Simulation summary

We ran r2SCAN+D3 on a-Se0.41Ge0.38Sb0.21 (remark: a learned potential made the glass) and found that its formation energy per atom (ΔEf) is -0.062 eV per atom.
We ran DFT (r2SCAN) on a-La0.4Si0.35Al0.25O1.68 (remark: a learned potential made the glass) and found that its formation energy per atom (ΔEf) is -3.329 eV per atom.